Simulation summary

We ran r²SCAN on the (10-11) surface of CaThGe<sub>3</sub>O<sub>9</sub> (space group R-3, No. 148) and found that its surface energy is 1.08 J/m2.
We ran r2SCAN+rVV10 on the (010) surface of Pr<sub>4</sub>O<sub>3</sub>I<sub>4</sub> (space group Pmm2, No. 25) and found that its surface energy is 0.89 J/m2.